compound; symmetry; case; functional; remark; result
acetic acid adsorbed on Si(111), with one Cl on each top Si atom; -; adsorbed as the whole molecule, 0.87 per square nanometre; r2SCAN+rVV10; -; "deformation energy of the surface 0.00 eV; deformation energy of the adsorbate 0.00 eV; interaction energy between the distorted adsorbate and distorted surface -0.25 eV; nonlocal dispersion contribution to the adsorption energy -0.16 eV"
sublimation Cu2(C5H10NSe2)4(s) → Cu2(C5H10NSe2)4(g) (C5H10NSe2 has SMILES CCN(CC)C(=[Se])[Se-]); -; molecular crystal, SG P21/c, 2 f.u./primitive cell; r2SCAN+rVV10//rev-vdW-DF2; the same calculation in rev-vdW-DF2 missed its lab check on differences between like compounds; "ΔE_sub (static, no vibrations) 275.3 kJ/mol; enthalpy of sublimation at 298 K, estimated as the static sublimation energy minus 2RT 270.4 kJ/mol"
YRh3Si2; P6/mmm; r2SCAN structure; r2SCAN + Boltzmann transport with a constant mean free path; not checked against measurements; "transverse orbital magnetoresistance Δρ/ρ at Bλ = 100 T nm (averaged over three axes) 1.8 %; transverse orbital magnetoresistance Δρ/ρ at Bλ = 1000 T nm (averaged over three axes) 32 %; orbital Δρ/ρ (B ∥ I, three-axis average, Bℓ = 100 T nm) 0.67 %; orbital Δρ/ρ (B ∥ I, three-axis average, Bℓ = 1000 T nm) 12 %"
3C-SiC (space group F-43m) doped with 3.0×10²¹ cm⁻³ Ga occupying 6.25% of the C sites; -; non-SOC calculation, ordered array of neutral impurities, host at its undoped r2SCAN lattice constants; DFT-r2SCAN; "not checked against measurements; its carriers are neither clearly free nor bound; the valence band edge is ill-defined"; "calculated mean energy of the lowest impurity band in the gap (above the valence band edge) 0.66 eV; calculated bottom of the lowest impurity band in the gap (above the valence band edge) 0.46 eV; calculated top of the lowest impurity band in the gap (above the valence band edge) 1.37 eV; filling of the lowest impurity band in the gap 98 %; share on Ga of the lowest impurity band in the gap 32 %; share on Ga's neighbors of the lowest impurity band in the gap 27 %"
W_4 on the (101) surface of α-cristobalite SiO₂ bearing 4.9 Cl atoms per nm²; -; lowest-energy geometry found, no chemical reaction with the support; rev-vdW-DF2; "the same calculation in r2SCAN+rVV10 missed its lab check; may include a change of the surface itself; rests on an intact structure that is metastable against reacting with the surface"; "binding energy per atom relative to isolated adatoms (positive = bound) 4.26 eV; energy to remove one atom from the cluster as an isolated adatom 6.50 eV; ΔE per atom relative to bulk metal 4.16 eV; cluster binding energy per atom with respect to atoms in vacuum (> 0 if bound) 4.57 eV; dissociation energy into adsorbed 2-atom and 2-atom clusters 6.66 eV"
bare W(110) slab; -; "N atom (in C6H6N; bonded to H and C, and to 2 W of the surface) of the adsorbed product of the step aniline → NHPh* + H* (aniline dissociates at a bond to H), adsorbed at an areal density of 0.88/nm²"; r2SCAN+rVV10; the product may have lower forms; "N-H bond distance 1.02 Å; N-C bond distance 1.46 Å; shortest N(adsorbate)–W(surface) bond length 2.11 Å; longest N–W bond length to the surface 2.35 Å; vertical position with respect to the top non-H surface atom prior to adsorption 1.8 Å"
vacancy-compensated La-doped Pca2₁ ZrO₂, La on 6.25% of cation sites and vacancies on 1.56% of O sites; -; Zr₃₀La₂O₆₃ SQS (one configuration), (001) film, in-plane strain 0% biaxial, single domain, long axis labelled 1, polarization axis labelled 3 with its sense taken from the fluorite parent; r2SCAN+rVV10; -; "e33 (clamped-ion) 0.61 C/m2; relaxed-ion minus clamped-ion piezoelectric constant e33 -2.29 C/m2; clamped-ion elastic constant C33 408 GPa"
MoCpCl2 adsorbed on Mo(110); -; -; RPBE//rev-vdW-DF2; "the same calculation in rev-vdW-DF2 missed its lab check; some starts fell apart, so it may be short-lived"; energy of formation from Mo(s), CH₄(g), HCl(g) and H₂(g) 3.57 eV
gaseous NiO2; -; name: nickel dioxide; B2GP-PLYP-D3(BJ)//ωB97X-D3(BJ); "the triplet is spin-contaminated, so the true gap may differ much; a ground state's spin is unsure"; ΔE(quintet → triplet) excluding zero-point energy 0.12 eV
trilayer MoS₂–WS₂–MoS₂ stacked AbA–BcB–CbC from the bottom up; -; stacking sequence read from the bottom up, capital letters denote anions, lattice-matched by strain; HSE06 on r2SCAN+rVV10 geometries; not checked against measurements; calculated E_gap 1.44 eV
aqueous equilibrium [GeCl3(OH)] + Cl⁻ + H⁺ ⇌ [GeCl4(H2O)]; -; -; r2SCAN-D4/SMD//B3LYP-D4 with 12 explicit outer waters; "not checked against measurements, and ωB97M-V/SMD's mean absolute error on binding constants is 1.8 log units; a structure keeps a stray imaginary mode; a species often fell apart among outer waters"; log10(Keq) at T = 25 °C -6.7
Sc(acac)3 adsorbed on Al/Sc-terminated Al3Sc(111); -; acac: acetylacetonate; detailed balance with unit sticking on r2SCAN+rVV10//rev-vdW-DF2; the same calculation in rev-vdW-DF2 missed its lab check on binding energies; "log10 of the desorption rate constant in s⁻¹ at 200 °C -10.8; log10 of the desorption rate constant in s⁻¹ at 300 °C -5.0; log10 of the desorption rate constant in s⁻¹ at 400 °C -1.0"
a vacancy of Pb paired with a vacancy of O at the 180° domain wall on (100) in tetragonal PbTiO3; -; with a and b clamped to SrTiO3, charge 0, defect at (0, 0, 0) and (-0.5, -0.5, 0) of the non-polar parent's cell, one defect per 65 Å² of wall, wall moving held flat; LDA on r2SCAN+rVV10 geometries; "not checked against measurements; may not be converged with the cell's length"; total barrier to moving the same area of domain wall with no defect present 0.360 eV
vacancy-compensated Zn-doped Pca2₁ Hf₀.₅Zr₀.₅O₂, Zn on 6.25% of cation sites and vacancies on 3.12% of O sites; -; fully relaxed, single Hf₁₅Zr₁₅Zn₂O₆₂ SQS; r2SCAN+rVV10; -; "volume per cation 33.47 Å^3; mean polar displacement of the anions from their fluorite sites 0.243 Å"
the reaction Co(tmeda)Cl2* + AlH3* → Co(tmeda)Cl* + AlH3Cl* on Al/Co-terminated CoAl(110); -; tmeda: tetramethylethylenediamine; optB88-vdW//rev-vdW-DF2; "the same calculation in rev-vdW-DF2 missed its lab check; only an estimate, as no saddle converged; further bonds break past the saddle"; reaction barrier referenced to the separately adsorbed reactants 0.09 eV
CuAu-I ordered InGaAs2; P-4m2; Pt on Ga's site, net spin 0 μB at charge +1 and 1 μB at charge 0; DD-r2SCAN; the spin is unsure; "mass-weighted displacement ΔQ between charge states +1 and 0 1.67 amu^½ Å; largest atomic displacement between the +1 and 0 charge states 0.06 Å"
rutile SnO2; P42/mnm; Ga on Sn's site next to a vacancy of O, in its lowest form at each charge; DD-r2SCAN; "the supercell may bias an open shell's anisotropy; not checked against measurements"; "lowest eigenvalue of the elastic dipole tensor in charge state +2, with the Fermi level at the VBM (positive for lattice expansion) -19.4 eV; P2 (principal elastic dipole components ordered P1 ≤ P2 ≤ P3, positive = expansive), q = +2, EF = E_VBM -0.8 eV; elastic dipole tensor, max. principal value (q = +2, EF at VBM, > 0 for expansion) 13.0 eV"
low-density amorphous InGaZnO₄ (5.24 g/cm³); -; "O atom (bonded to 2 In and 2 Zn; 3.83 Å from the defect) at interstitial H (charge -1; as a hydroxyl; nearest metals Zn at 2.7 Å, In at 2.8 Å, Ga at 2.8 Å, In at 3.0 Å and Zn at 3.1 Å)"; DFT-r2SCAN; "not checked against measurements; a learned potential made the glass; metals trap two of the electrons, and in HSE06 such forms are almost never as stable as charge +1; includes a lasting rearrangement of the glass; without the cell's charged background, about 0.2 eV higher per unit of positive charge; with the core hole its sign may differ"; "initial-state chemical shift of the O 1s binding energy from its mean in the defect-free film 0.24 eV; ΔEB(O 1s, initial state) with respect to the same site in the defect-free cell -0.09 eV"
amorphous 1:3:2 indium-gallium-zinc oxide; -; "O atom (neighbours Ga at 1.83 Å (which has 3 O), Zn at 1.89 Å (4 O), Zn at 2.08 Å (4 O); 2.8 Å from the defect) at an O vacancy holding two H (charge 0; as two H on metals; the missing O was bonded to 2 Ga and 1 Zn; nearest metals Ga at 1.7 Å, Zn at 2.0 Å, Ga at 2.0 Å, Ga at 3.1 Å and In at 3.4 Å)"; LAK ΔSCF on r2SCAN geometries; "not checked against measurements; a learned potential made the glass"; oxygen 1s core-level binding energy minus its mean value in the film without defects -0.26 eV
hydroxylated monoclinic ZrO₂(1̄11) with 4.5 bridging OH nm⁻²; -; "reaction [C4H10O3P]H* + MoO2Cl2 → [C4H10O3P]MoO2Cl* + HCl at a full inhibitor layer of butylphosphonic acid (bound by BuPO3H2 + OH* → PC4H10O3* + H2O; 4.5 per nm²), supercell area 1.33 nm², p_gas = 10 Pa"; transition-state theory on r2SCAN+rVV10; "not checked against measurements; a chelated product may be lower; an unconfirmed saddle; the reference layer relaxed to a lower form; with estimated vibrations"; decadic logarithm of the reverse reaction rate constant, k in s⁻¹, at 400 °C 8.7
amorphous 1:2:1 indium-gallium-zinc oxide; -; "O atom (bonded to 1 In and 2 Ga; 2.72 Å from the defect) at an O vacancy holding one H (charge +1; as H on metal; the missing O was bonded to 1 In and 2 Ga; nearest metals Ga at 1.9 Å, In at 2.0 Å, Ga at 2.9 Å, In at 3.1 Å and Zn at 3.3 Å)"; DFT-r2SCAN; "such values missed their lab check; a learned potential made the glass; includes a lasting rearrangement of the glass"; "C_Q (e²qQ/h) of ¹⁷O 4.87 MHz; EFG tensor asymmetry 0.54"
3C-SiC; F-43m; Ta on C's site, charge +3, Ta relaxed off the site, like an interstitial beside a vacancy; HSE06 (partly with r2SCAN force constants) + T-matrix; "not checked against measurements; the defect's scattering is probably a little low; a weak resonance can come from the cell's size"; ν_res for phonon scattering 3.4 THz
gas-phase ion-pair formation e⁻ + GeH3Ph → GeH3⁻ + Ph⁺ + e⁻; -; -; PBE0-D3(BJ)//ωB97X-D3(BJ); not checked against measurements; thermochemical threshold Eth(0 K) 10.29 eV
CH₃Cl* on Al/Rh-terminated RhAl(110); -; -; rev-vdW-DF2; this method missed its lab check on binding energies; "adsorption free energy in the harmonic approximation at 200 °C and 10 Pa 0.61 eV; adsorption free energy in the harmonic approximation at 300 °C and 10 Pa 0.83 eV; adsorption free energy in the harmonic approximation at 400 °C and 10 Pa 1.04 eV"
the reaction CH3CH2CH2CH3* → CH3CH2CH2CH2* + H* on Si-terminated C49-TiSi2(021) (axes a < c < b); -; -; harmonic transition-state theory on r2SCAN+rVV10//rev-vdW-DF2; the same calculation in rev-vdW-DF2 missed its lab check on barriers; "base-10 logarithm of the forward reaction rate constant in s⁻¹ at 200 °C -4.8; base-10 logarithm of the forward reaction rate constant in s⁻¹ at 300 °C -2.1; base-10 logarithm of the forward reaction rate constant in s⁻¹ at 400 °C -0.1; log10 of the reverse reaction rate per site in s⁻¹ at unit coverages and 300 °C -7.2; log10 of the probability of reaction per surface impingement from the gas at 300 °C -14.7"
surface step RhCl(CO)₂* + H* → Rh(CO)₂* + HCl* on an Rh(111) slab carrying 11.9 preadsorbed H atoms per nm²; -; in-plane cell area 1.01 nm²; rev-vdW-DF2; "this method missed its lab check on clean surfaces' barriers; no saddle was found on the path"; barrier along the proposed path, relative to the separately adsorbed reactants 1.38 eV
gas-phase reaction BH2I → BI + H2; -; -; ωB97M(2)//PBE0-D3(BJ); not checked against measurements; molar enthalpy of reaction at 298 K 293.5 kJ/mol
8-formula-unit anatase TiO₂ supercell with 3 Te substituted for Ti; -; single SQS, zero stress, space group P1, ideal anatase axes with a ≤ b, single domain at 0 K and constant strain; DFT (LDA); "the same calculation in r2SCAN+rVV10 missed its lab check; the anatase cell is partly reconstructed; the cell is polar, so this may be a frozen ferroelectric's response"; "mean static relative permittivity 31.1; static dielectric constant ε0 in the a direction 25.6; static κ along the b axis 26.0; c-axis static dielectric constant 41.7"
free-standing (010) slab of monoclinic (P21/c) Hf₀.₅Zr₀.₅O₂ with 2 cation layers; -; layered order with Hf and Zr each on every other plane, no surface passivation; r2SCAN+rVV10; "not checked against measurements; it may have no barrier to the lower form; only metastable"; "ECN of cation layer 1 from the higher-vacuum-level face 5.0; ECN of cation layer 2 from the higher-vacuum-level face 4.8"
one Pb atom on unsupported monolayer h-BN with a four-atom pore (one N and its three neighbours missing); -; -; RPBE on r2SCAN+rVV10 geometries; the same calculation in r2SCAN+rVV10 missed its lab check; "binding energy at the global-minimum site with respect to the free atom, positive if bound 4.00 eV; ΔETS for atom permeation, referenced to the gas-phase atom -3.83 eV; energy relative to an adatom on the pristine sheet at its deepest site -3.99 eV; ETS for penetration vs. adatom on the pristine sheet -3.81 eV"
single Ni dopant replacing a host atom 2.5 Å under the Cu(110) surface; -; -; rev-vdW-DF2; -; "Ni z-coordinate relative to the top atoms of the clean slab (positive towards vacuum) -2.47 Å; Ni off-centering distance 0.00 Å; r(Ni–nearest Cu) 2.45 Å; q_Bader(Ni) -0.07 e; largest shift in a host atom's position 0.02 Å"
the gas-phase dissociation CF3CH2CHF2⁺ → CHF2CH2CF2 + F⁺; -; parent molecule: 1,1,1,3,3-pentafluoropropane; ωB97M-V//ωB97X-D3(BJ); "not checked against measurements; the ion is at best metastable"; ΔE_diss(0 K) 10.88 eV